Computed values

triclinic Pb7SeTe6 (P-1, triclinic), neutral selenium-on-tellurium antisite (site 2 of 3), supercell size: 28 atoms, reference: pure elements
functional: HSE
remark: doubtful: it includes the strain energy of another functional's geometry
formation energy: -0.16 eV

tetragonal V3CoNi2 (P4/mmm, tetragonal)
functional: OFR2
remark: doubtful: it includes the strain energy of another functional's geometry
formation energy: -0.18 eV per atom

rhombohedral Cs2K2CdP2 (R-3m, rhombohedral), neutral potassium-on-cesium antisite, supercell size: 49 atoms, reference: pure elements
functional: r2SCAN+SOC
remark: doubtful: it includes the strain energy of another functional's geometry
formation energy: 0.08 eV

monoclinic Hf4S(001) (P2/c, monoclinic), film thickness 5.7 Å
functional: PET-OMat-S (machine-learned potential)
surface energy: 1.64 J/m²

ZrPd6Au2 (C2/m), (100) surface, 16.8 Å film
functional: HISS
density of states within about 0.2 eV of the Fermi level: 0.241 states/eV per atom

hexagonal Mg3Y2Cu (P63/mmc, hexagonal), manganese-on-magnesium substitution, doped with 16.7% manganese
functional: HSE
density of states within about 0.4 eV of the Fermi level: 0.774 states/eV per atom
spin polarisation near the Fermi level: -14.73 %
net spin moment of the cell: 3.504 μB
largest spin moment on one atom: 4.520 μB

orthorhombic CaY2Au2CuIn3 (Amm2, orthorhombic)
functional: HISS
density of states within about 0.2 eV of the Fermi level: 0.308 states/eV per atom

trigonal YPdAs (P31m, trigonal), neutral palladium vacancy defect, supercell size: 27 atoms, reference: pure elements
functional: GGA-PBEsol
formation energy: 1.30 eV

orthorhombic MgCdS2(010) (Pmc21, orthorhombic), film thickness 7.0 Å
functional: HISS
computed band gap: 3.95 eV

Hf2IrPd, film with its surfaces parallel to the (001) planes, with a thickness of about 9 Å, orientation given in the ordered crystal's own axes
functional: r²SCAN
work function: 4.15 eV

hexagonal IrAl3 (P63/mmc, hexagonal), cobalt-on-iridium substitution, doped with 25% cobalt
functional: HISS
density of states within about 0.4 eV of the Fermi level: 0.148 states/eV per atom

monoclinic SrAsH (P21/m, monoclinic), neutral arsenic vacancy defect, supercell size: 48 atoms, reference: pure elements
functional: mBEEF
remark: doubtful: it includes the strain energy of another functional's geometry
formation energy: 2.12 eV

monoclinic YRh2PtB (P2/m, monoclinic), lanthanum-on-yttrium substitution, on 1 of 6 sublattice sites
functional: HSE
density of states within about 0.4 eV of the Fermi level: 0.069 states/eV per atom

orthorhombic Sc2MnRh3(100) (Cmmm, orthorhombic), film thickness 4.4 Å
functional: r²SCAN
mean distance to the nearest neighbour: 2.634 Å
distance between the film's outermost nuclei: 2.344 Å
shortest distance between two atoms: 2.629 Å

monoclinic Ag3Zn3Al2(010) (C2/m, monoclinic), film thickness 9.1 Å
functional: GGA-PBEsol
density of states within about 0.2 eV of the Fermi level: 0.358 states/eV per atom

tetragonal YSc2In3N6 (P4/mmm, tetragonal), zirconium-on-yttrium substitution, on 1 of 4 sublattice sites
functional: r²SCAN
substitution energy: -0.65 eV